| Compound | System | Theory | Spin-up minus spin-down electron count in the atom's Voronoi cell [electrons] |
|---|---|---|---|
| baddeleyite (ZrO2) | F at the O position neighboring F at the O position, charge +1, spin 1/2, on the O site with 3 Zr at a mean 2.09 Å and the O site with 3 Zr at a mean 2.09 Å, about C1 symmetry, nucleus: Zr with 7 O at 2.07 to 2.27 Å, 3.28 Å from the atom with the most spin | DD-PBE0 on HSE06 geometries | 0.116 |